First-principles data

With DFT-PBEsol, we obtain for La6Ga2BC (Cm) (remark: doubtful: the cell and its end members may not have kept one structure) an energy of mixing ΔE_mix (reference states: La3GaC and La3GaB, both in space group C2/m) of 9.889 meV per atom.